Within RPBE, HfTi3 (P-6m2) (on the lattice of HfZr3) is found to have a density of states within about 0.2 eV of the Fermi energy of 1.392 states/eV per atom and a mean magnitude of the group velocity on the Fermi surface of 2.201 10⁵ m/s.

TiBiFe2O6 (R3) (-1.6% uniaxial strain along [0001]) was studied in DFT-PBEsol, where its density of states within about 0.2 eV of the Fermi energy equals 0.771 states/eV per atom, its maximum atom-resolved spin moment equals 3.520 μB, its E(ε) − E(0) equals 1.102 meV per atom and its axial stress under uniaxial loading (tensile positive) equals -1.746 GPa.

Within DFT-PBEsol, trigonal tin platinum selenide (SnPtSe$_{4}$) (No. 156) (in the SnPtS$_{4}$ lattice) is found to have a density of states within about 0.2 eV of the Fermi energy of 0.133 states/eV per atom.

orthorhombic Ta-W-Mo compound TaW$_{3}$Mo$_{2}$ (No. 38) (sheared by +4.5% between the [100] and [001] axes) was studied in DFT-r2SCAN, where its density of states within about 0.2 eV of the Fermi energy equals 0.406 states/eV per atom, its E(ε) − E(0) equals 12.91 meV per atom and its shear stress component equals 5.621 GPa.